Task: estimate the a collision-limit estimate on CCSD(T)//PBE0-D3(BJ) result for the gas-phase reaction CoEt(CO)4 → Co(CO)4 + Et (remark: not checked against measurements; a large T1 diagnostic).
Answer: upper-bound log10 k(p→∞) at 200 °C, with k in s⁻¹ 0.4, upper-bound log10 k(p→∞) at 300 °C, with k in s⁻¹ 3.9 and upper-bound log10 k(p→∞) at 400 °C, with k in s⁻¹ 6.3

Q: What does a collision-limit estimate on PBE0-D3(BJ) give for the gas-phase reaction AlHI2 → AlHI + I (remark: not checked against measurements)?
A: The upper-bound log10 k(p→∞) at 200 °C, with k in s⁻¹ is -19.6, the upper-bound log10 k(p→∞) at 300 °C, with k in s⁻¹ is -13.3 and the upper-bound log10 k(p→∞) at 400 °C, with k in s⁻¹ is -8.9.

Q: What does a collision-limit estimate on r2SCAN-D4//PBE0-D3(BJ) give for the gas-phase reaction Zr(NH2)3(NMe2) → Zr(NH2)2(NMe2) + NH2 (remark: not checked against measurements)?
A: The upper-bound log10 k(p→∞) at 200 °C, with k in s⁻¹ is -25.2, the upper-bound log10 k(p→∞) at 300 °C, with k in s⁻¹ is -17.7 and the upper-bound log10 k(p→∞) at 400 °C, with k in s⁻¹ is -12.5.

Task: estimate the a collision-limit estimate on PBE0-D3(BJ) result for the gas-phase reaction Ta(SiH3)Cl4 → Ta(SiH3)Cl3 + Cl (remark: not checked against measurements).
Answer: upper-bound log10 k(p→∞) at 200 °C, with k in s⁻¹ -24.4, upper-bound log10 k(p→∞) at 300 °C, with k in s⁻¹ -17.3 and upper-bound log10 k(p→∞) at 400 °C, with k in s⁻¹ -12.2

Task: estimate the a collision-limit estimate on r2SCAN-D4//PBE0-D3(BJ) result for the gas-phase reaction TeClBr → TeCl + Br (remark: not checked against measurements; spin-orbit coupling is treated only roughly).
Answer: upper-bound log10 k(p→∞) at 200 °C, with k in s⁻¹ -7.5, upper-bound log10 k(p→∞) at 300 °C, with k in s⁻¹ -3.5 and upper-bound log10 k(p→∞) at 400 °C, with k in s⁻¹ -0.8

Q: What does a collision-limit estimate on CCSD(T)//PBE0-D3(BJ) give for the gas-phase reaction MoHF5 → MoF5 + H (remark: not checked against measurements)?
A: The upper-bound log10 k(p→∞) at 200 °C, with k in s⁻¹ is 3.7, the upper-bound log10 k(p→∞) at 300 °C, with k in s⁻¹ is 6.0 and the upper-bound log10 k(p→∞) at 400 °C, with k in s⁻¹ is 7.7.

Task: estimate the a collision-limit estimate on ωB97M(2)//PBE0-D3(BJ) result for the gas-phase reaction Si(OMe)3(dmae) → Si(OMe)3 + dmae (dmae: 2-dimethylaminoethoxo) (remark: not checked against measurements).
Answer: upper-bound log10 k(p→∞) at 200 °C, with k in s⁻¹ -36.6, upper-bound log10 k(p→∞) at 300 °C, with k in s⁻¹ -26.5 and upper-bound log10 k(p→∞) at 400 °C, with k in s⁻¹ -19.5

Task: estimate the a collision-limit estimate on PBE0-D3(BJ) result for the gas-phase reaction TaO(OEt)3 → TaO(OEt)2 + OEt (remark: not checked against measurements).
Answer: upper-bound log10 k(p→∞) at 200 °C, with k in s⁻¹ -30.6, upper-bound log10 k(p→∞) at 300 °C, with k in s⁻¹ -21.8 and upper-bound log10 k(p→∞) at 400 °C, with k in s⁻¹ -15.6

Q: What does a collision-limit estimate on ωB97M(2)//PBE0-D3(BJ) give for the gas-phase reaction Si(OMe)3(OPh) → Si(OMe)3 + OPh (remark: not checked against measurements)?
A: The upper-bound log10 k(p→∞) at 200 °C, with k in s⁻¹ is -29.9, the upper-bound log10 k(p→∞) at 300 °C, with k in s⁻¹ is -21.2 and the upper-bound log10 k(p→∞) at 400 °C, with k in s⁻¹ is -15.1.

Q: What does a collision-limit estimate on ωB97M-V//PBE0-D3(BJ) give for the gas-phase reaction W(OMe)5 → W(OMe)4 + OMe (remark: not checked against measurements)?
A: The upper-bound log10 k(p→∞) at 200 °C, with k in s⁻¹ is -15.2, the upper-bound log10 k(p→∞) at 300 °C, with k in s⁻¹ is -9.4 and the upper-bound log10 k(p→∞) at 400 °C, with k in s⁻¹ is -5.3.

Task: estimate the a collision-limit estimate on r2SCAN-D4//PBE0-D3(BJ) result for the gas-phase reaction ZrMe(NMe2)3 → ZrMe(NMe2)2 + NMe2 (remark: not checked against measurements).
Answer: upper-bound log10 k(p→∞) at 200 °C, with k in s⁻¹ -18.4, upper-bound log10 k(p→∞) at 300 °C, with k in s⁻¹ -11.6 and upper-bound log10 k(p→∞) at 400 °C, with k in s⁻¹ -6.9

Q: What does a collision-limit estimate on CCSD(T)//PBE0-D3(BJ) give for the gas-phase reaction NiCl2(PH3) → NiCl2 + PH3 (remark: not checked against measurements; a ground state's spin is unsure; the program warned about an electronic state)?
A: The upper-bound log10 k(p→∞) at 200 °C, with k in s⁻¹ is 5.8, the upper-bound log10 k(p→∞) at 300 °C, with k in s⁻¹ is 7.5 and the upper-bound log10 k(p→∞) at 400 °C, with k in s⁻¹ is 8.7.

Task: estimate the a collision-limit estimate on CCSD(T)//PBE0-D3(BJ) result for the gas-phase reaction AuCl(CO) → AuCl + CO (remark: not checked against measurements).
Answer: upper-bound log10 k(p→∞) at 200 °C, with k in s⁻¹ -5.5, upper-bound log10 k(p→∞) at 300 °C, with k in s⁻¹ -1.5 and upper-bound log10 k(p→∞) at 400 °C, with k in s⁻¹ 1.4

Task: estimate the a collision-limit estimate on r2SCAN-D4//PBE0-D3(BJ) result for the gas-phase reaction AlCl2(NH2) → AlCl(NH2) + Cl (remark: not checked against measurements).
Answer: upper-bound log10 k(p→∞) at 200 °C, with k in s⁻¹ -36.6, upper-bound log10 k(p→∞) at 300 °C, with k in s⁻¹ -27.3 and upper-bound log10 k(p→∞) at 400 °C, with k in s⁻¹ -20.7

Task: estimate the a collision-limit estimate on CCSD(T)//PBE0-D3(BJ) result for the gas-phase reaction SiF3(NC4H8) → SiF3 + NC4H8 (NC4H8: pyrrolidino) (remark: not checked against measurements).
Answer: upper-bound log10 k(p→∞) at 200 °C, with k in s⁻¹ -29.5, upper-bound log10 k(p→∞) at 300 °C, with k in s⁻¹ -21.0 and upper-bound log10 k(p→∞) at 400 °C, with k in s⁻¹ -15.0

Q: What does a collision-limit estimate on ωB97M-V//PBE0-D3(BJ) give for the gas-phase reaction Mo(OMe)4 → Mo(OMe)3 + OMe (remark: not checked against measurements; a ground state's spin is unsure)?
A: The upper-bound log10 k(p→∞) at 200 °C, with k in s⁻¹ is -14.0, the upper-bound log10 k(p→∞) at 300 °C, with k in s⁻¹ is -8.1 and the upper-bound log10 k(p→∞) at 400 °C, with k in s⁻¹ is -3.9.

Q: What does a collision-limit estimate on ωB97M(2)//PBE0-D3(BJ) give for the gas-phase reaction ReCl3 → ReCl2 + Cl (remark: not checked against measurements; a ground state's spin is unsure)?
A: The upper-bound log10 k(p→∞) at 200 °C, with k in s⁻¹ is -19.4, the upper-bound log10 k(p→∞) at 300 °C, with k in s⁻¹ is -13.3 and the upper-bound log10 k(p→∞) at 400 °C, with k in s⁻¹ is -9.1.

Q: What does a collision-limit estimate on r2SCAN-D4//PBE0-D3(BJ) give for the gas-phase reaction Co(MeCp)(C2H4)2 → Co(MeCp)(C2H4) + C2H4 (remark: not checked against measurements)?
A: The upper-bound log10 k(p→∞) at 200 °C, with k in s⁻¹ is 8.5, the upper-bound log10 k(p→∞) at 300 °C, with k in s⁻¹ is 10.5 and the upper-bound log10 k(p→∞) at 400 °C, with k in s⁻¹ is 11.9.

Task: estimate the a collision-limit estimate on PBE0-D3(BJ) result for the gas-phase reaction MgEt2 → MgEt + Et (remark: not checked against measurements).
Answer: upper-bound log10 k(p→∞) at 200 °C, with k in s⁻¹ -4.4, upper-bound log10 k(p→∞) at 300 °C, with k in s⁻¹ -0.3 and upper-bound log10 k(p→∞) at 400 °C, with k in s⁻¹ 2.6

Q: What does a collision-limit estimate on ωB97M-V//PBE0-D3(BJ) give for the gas-phase reaction AsMe2(vinyl) → AsMe2 + vinyl (remark: not checked against measurements)?
A: The upper-bound log10 k(p→∞) at 200 °C, with k in s⁻¹ is -14.5, the upper-bound log10 k(p→∞) at 300 °C, with k in s⁻¹ is -8.6 and the upper-bound log10 k(p→∞) at 400 °C, with k in s⁻¹ is -4.5.

Q: What does a collision-limit estimate on CCSD(T)//PBE0-D3(BJ) give for the gas-phase reaction ZnClBr → ZnBr + Cl (remark: not checked against measurements)?
A: The upper-bound log10 k(p→∞) at 200 °C, with k in s⁻¹ is -30.6, the upper-bound log10 k(p→∞) at 300 °C, with k in s⁻¹ is -22.4 and the upper-bound log10 k(p→∞) at 400 °C, with k in s⁻¹ is -16.6.

Task: estimate the a collision-limit estimate on r2SCAN-D4//PBE0-D3(BJ) result for the gas-phase reaction Ru(dmae)3 → Ru(dmae)2 + dmae (dmae: 2-dimethylaminoethoxo) (remark: not checked against measurements; a ground state's spin is unsure).
Answer: upper-bound log10 k(p→∞) at 200 °C, with k in s⁻¹ -4.5, upper-bound log10 k(p→∞) at 300 °C, with k in s⁻¹ 0.1 and upper-bound log10 k(p→∞) at 400 °C, with k in s⁻¹ 3.4

Q: What does a collision-limit estimate on r2SCAN-D4//PBE0-D3(BJ) give for the gas-phase reaction MgCp(SiH3) → MgCp + SiH3 (remark: not checked against measurements)?
A: The upper-bound log10 k(p→∞) at 200 °C, with k in s⁻¹ is -8.1, the upper-bound log10 k(p→∞) at 300 °C, with k in s⁻¹ is -3.5 and the upper-bound log10 k(p→∞) at 400 °C, with k in s⁻¹ is -0.3.

Q: What does a collision-limit estimate on PBE0-D3(BJ) give for the gas-phase reaction Zr(CH2SiMe3)(NMe2)3 → Zr(NMe2)3 + CH2SiMe3 (remark: not checked against measurements)?
A: The upper-bound log10 k(p→∞) at 200 °C, with k in s⁻¹ is -13.9, the upper-bound log10 k(p→∞) at 300 °C, with k in s⁻¹ is -7.9 and the upper-bound log10 k(p→∞) at 400 °C, with k in s⁻¹ is -3.6.

Q: What does a collision-limit estimate on CCSD(T)//PBE0-D3(BJ) give for the gas-phase reaction Zr(NMe2)3(dmp) → Zr(NMe2)3 + dmp (dmp: 3-dimethylaminopropyl) (remark: not checked against measurements)?
A: The upper-bound log10 k(p→∞) at 200 °C, with k in s⁻¹ is -16.5, the upper-bound log10 k(p→∞) at 300 °C, with k in s⁻¹ is -9.8 and the upper-bound log10 k(p→∞) at 400 °C, with k in s⁻¹ is -5.2.

Q: What does a collision-limit estimate on ωB97M(2)//PBE0-D3(BJ) give for the gas-phase reaction Sn(GeH3)Cl3 → SnCl3 + GeH3 (remark: not checked against measurements)?
A: The upper-bound log10 k(p→∞) at 200 °C, with k in s⁻¹ is -10.8, the upper-bound log10 k(p→∞) at 300 °C, with k in s⁻¹ is -5.7 and the upper-bound log10 k(p→∞) at 400 °C, with k in s⁻¹ is -2.1.

Q: What does a collision-limit estimate on PBE0-D3(BJ) give for the gas-phase reaction Ti(NH2)3(NMe2) → Ti(NH2)2(NMe2) + NH2 (remark: not checked against measurements)?
A: The upper-bound log10 k(p→∞) at 200 °C, with k in s⁻¹ is -20.2, the upper-bound log10 k(p→∞) at 300 °C, with k in s⁻¹ is -13.5 and the upper-bound log10 k(p→∞) at 400 °C, with k in s⁻¹ is -8.8.

Q: What does a collision-limit estimate on r2SCAN-D4//PBE0-D3(BJ) give for the gas-phase reaction GaBr3(SMe2) → GaBr3 + Me2S (remark: not checked against measurements)?
A: The upper-bound log10 k(p→∞) at 200 °C, with k in s⁻¹ is 6.2, the upper-bound log10 k(p→∞) at 300 °C, with k in s⁻¹ is 8.3 and the upper-bound log10 k(p→∞) at 400 °C, with k in s⁻¹ is 9.8.

Task: estimate the a collision-limit estimate on r2SCAN-D4//PBE0-D3(BJ) result for the gas-phase reaction SiMe(OMe)3 → Si(OMe)3 + Me (remark: not checked against measurements).
Answer: upper-bound log10 k(p→∞) at 200 °C, with k in s⁻¹ -23.1, upper-bound log10 k(p→∞) at 300 °C, with k in s⁻¹ -15.9 and upper-bound log10 k(p→∞) at 400 °C, with k in s⁻¹ -10.8

Task: estimate the a collision-limit estimate on ωB97M(2)//PBE0-D3(BJ) result for the gas-phase reaction Ga(Me-amd)3 → Ga(Me-amd)2 + Me-amd (Me-amd: N,N'-dimethylacetamidinato) (remark: not checked against measurements).
Answer: upper-bound log10 k(p→∞) at 200 °C, with k in s⁻¹ -19.9, upper-bound log10 k(p→∞) at 300 °C, with k in s⁻¹ -12.8 and upper-bound log10 k(p→∞) at 400 °C, with k in s⁻¹ -7.8

Task: estimate the a collision-limit estimate on ωB97M-V//PBE0-D3(BJ) result for the gas-phase reaction MoOCl4 → MoCl4 + O (remark: not checked against measurements; unsure, as CCSD(T) disagrees).
Answer: upper-bound log10 k(p→∞) at 200 °C, with k in s⁻¹ -29.0, upper-bound log10 k(p→∞) at 300 °C, with k in s⁻¹ -20.9 and upper-bound log10 k(p→∞) at 400 °C, with k in s⁻¹ -15.2

Task: estimate the a collision-limit estimate on ωB97M-V//PBE0-D3(BJ) result for the gas-phase reaction CaI2 → CaI + I (remark: not checked against measurements).
Answer: upper-bound log10 k(p→∞) at 200 °C, with k in s⁻¹ -22.7, upper-bound log10 k(p→∞) at 300 °C, with k in s⁻¹ -15.9 and upper-bound log10 k(p→∞) at 400 °C, with k in s⁻¹ -11.1